With ωB97X-D3(BJ), we obtain for gaseous CoH(SiHCl2)(CO)2(NO) (remark: spin-contaminated) a dipole moment of 2.42 D.
Calculations on gaseous NH2CH2CH2NH2 with PBE0-D3(BJ) yield a dipole moment of 1.86 D, a HOMO energy of -6.58 eV, a theoretical HOMO-LUMO gap of 6.34 eV, a zero-point energy of 292.3 kJ/mol and a standard entropy at 298 K of 303 J/(mol K).
With ωB97M-V without VV10//ωB97X-D3(BJ), we obtain for gaseous GeCl(OH)2 (name: chlorodihydroxogermanium) a dipole moment of 1.76 D.
With PBE0-D3(BJ), we obtain for gaseous La(SH)3 a dipole moment of 0.05 D, a HOMO energy of -7.35 eV, a theoretical HOMO-LUMO gap of 5.09 eV, a zero-point energy of 65.0 kJ/mol, a standard entropy at 298 K of 398 J/(mol K) and a harmonic wavenumber of the strongest infrared band of 299 cm-1.
Calculations on gaseous InH2(iBu) with PBE0-D3(BJ) yield a dipole moment of 1.10 D, a HOMO energy of -7.09 eV, a theoretical HOMO-LUMO gap of 5.59 eV, a zero-point energy of 347.3 kJ/mol, a standard entropy at 298 K of 375 J/(mol K) and a harmonic wavenumber of the strongest infrared band of 1774 cm-1.
With scalar-relativistic r2SCAN, we obtain for the isolated neutral Cd–Xe diatomic system (sign convention: + for a positive Xe end, state: lowest found) a dipole moment (0.35 Å apart) of 0.14 D, a dipole moment (0.4 Å apart) of 0.52 D, a dipole moment (0.45 Å apart) of 2.03 D, a dipole moment (0.5 Å apart) of 3.10 D, a dipole moment (0.6 Å apart) of -1.74 D and a dipole moment (0.7 Å apart) of 1.31 D.
With PBE0-D3(BJ), we obtain for gaseous Zr(MeCp)Me3 a dipole moment of 1.41 D, a HOMO energy of -6.89 eV, a theoretical HOMO-LUMO gap of 6.12 eV, a zero-point energy of 560.7 kJ/mol, a standard entropy at 298 K of 509 J/(mol K) and a harmonic wavenumber of the strongest infrared band of 821 cm-1.
Calculations on gaseous [Ba(NEtMe)2]2 with PBE0-D3(BJ) yield a dipole moment of 8.17 D, a HOMO energy of -4.15 eV, a theoretical HOMO-LUMO gap of 3.17 eV, a zero-point energy of 1134.7 kJ/mol, a standard entropy at 298 K of 787 J/(mol K) and a harmonic wavenumber of the strongest infrared band of 2876 cm-1.